LAK on r2SCAN geometries gives beta-Ga$_{2}$O$_{3}$ (C2/m) containing 3.2×10²¹ germanium atoms per cubic centimeter in place of 8.33% of its gallium atoms (ordered neutral dopants, site CN = 4 (O neighbors), undoped-host lattice (r2SCAN), site sym. m, w/o SOC) (remark: not checked against measurements; another form is close in energy, and other methods may prefer it) a Fermi energy above the conduction band edge for jellium doping of the pure host to the same electron density of 1.889 eV.
LAK on r2SCAN geometries gives 3C-SiC:As (F-43m, [As] = 1.5×10²¹ cm⁻³, 3.12% of C sites) (periodic dopants in charge state q = 0, undoped lattice parameters from r2SCAN, w/o SOC) (remark: not checked against measurements) a Fermi energy above the conduction band edge for jellium doping of the pure host to the same electron density of 0.631 eV.
TASK on r2SCAN geometries gives 4H-SiC (P63mc) with P on 1.56% of the C sites (7.6×10²⁰ cm⁻³) (periodic array of neutral dopants, site beside 4 Si (hexagonal), at the undoped r2SCAN lattice, site symmetry 3m, no spin-orbit coupling) (remark: not checked against measurements; another form is close in energy, and other methods may prefer it) a Fermi energy referenced to the CBM (RBA, dopant-free host, same electron density) of 0.336 eV and a DOS(E$_{F}$) of the pristine host under equivalent rigid-band electron doping of 5.2e+21 per eV per cm³.
DFT-r2SCAN predicts that beta-Ga$_{2}$O$_{3}$ (C2/m) containing 1.6×10²¹ titanium atoms per cubic centimeter in place of 4.17% of its gallium atoms (ordered neutral dopants, site CN = 6 (O neighbors), undoped-host lattice (r2SCAN), site sym. m, w/o SOC) (remark: not checked against measurements; dopant states pin the Fermi level, so the carrier count is an estimate) has a Fermi energy E$_{F}$ above the conduction-band minimum (CBM) of 0.264 eV.
TASK on r2SCAN geometries predicts that Ge (Fd-3m) with Te on 1.85% of the Ge sites (8.1×10²⁰ cm⁻³) (periodic array of neutral dopants, at the undoped r2SCAN lattice, no spin-orbit coupling, conduction band edge taken at L) (remark: not checked against measurements; the sampled k-points may miss some valleys) has a Fermi energy above the conduction band edge for jellium doping of the pure host to the same electron density of 0.586 eV.
LAK on r2SCAN geometries predicts that H-doped InGaZnO$_{4}$ (R3m, 2.78% of O sites substituted, 1.4×10²¹ cm⁻³) (crystal with Ga and Zn in separate layers, periodic array of neutral dopants, site beside 1 Ga and 3 Zn, at the undoped r2SCAN lattice, site symmetry m, no spin-orbit coupling) (remark: not checked against measurements) has a Fermi energy above the conduction band edge for jellium doping of the pure host to the same electron density of 1.312 eV.
LAK on r2SCAN geometries predicts that beta-Ga$_{2}$O$_{3}$ (C2/m) containing 1.6×10²¹ iodine atoms per cubic centimeter in place of 2.78% of its oxygen atoms (periodic array of neutral dopants, site beside 3 Ga (1 of them tetrahedral), at the undoped r2SCAN lattice, no spin-orbit coupling) (remark: not checked against measurements; forms that distort the whole host were lower; the Fermi level is uncertain) has a Fermi energy E$_{F}$ above the conduction-band minimum (CBM) of 1.341 eV.
LAK on r2SCAN geometries predicts that Si3Ge (P-4m2) with Sb on 2.08% of the Si sites (7.5×10²⁰ cm⁻³) (ordered alloy, periodic array of neutral dopants, site beside 2 Si and 2 Ge, at the undoped r2SCAN lattice, site symmetry mm2, no spin-orbit coupling) (remark: not checked against measurements; another form is close in energy, and other methods may prefer it; the sampled k-points may miss some valleys) has a Fermi energy above the conduction band edge for jellium doping of the pure host to the same electron density of 0.359 eV.